Simulation summary

When Mg at the Zr position neighboring Cl at the O position in monoclinic zirconium dioxide (q = +3, 3-coordinate O site, point group C1) is calculated with HSE06 at r²SCAN's lattice, the average Cl–O bond length over 2 bonds to the defect Cl is 1.595 angstrom.